First-principles data

## Si(001)-(2×1), bare except at the reaction site, reaction SiH2* → SiH* + H* (decomposition of an adsorbed fragment; the group's H moves to a surface Si atom that is bonded to its site) bridging neighbouring atoms of two dimers in one row (Ge and Ge), in-plane supercell area 2.36 nm²
r²SCAN+rVV10 results
remark: a state with two lone dangling bonds may have a lower, spin-polarized form
H–Si distance for the bond formed in the reaction, in the product: 1.49 Å

## Si(001)-(2×1), bare except at the reaction site, reaction SiH2Cl* → SiHCl* + H* (decomposition of an adsorbed fragment; the group's H moves to a surface Si atom that is bonded to its site, and its Si atom bonds to a surface Si atom that is bonded to its site) at neighbouring atoms of two dimers in one row (Si-SiH2Cl and Si-Cl), in-plane supercell area 2.36 nm²
r²SCAN+rVV10 results
remark: a bare dimer is flat rather than buckled in some state
H–Si distance for the bond formed in the reaction, in the product: 1.50 Å
length of the newly formed Si-Si bond in the product: 2.34 Å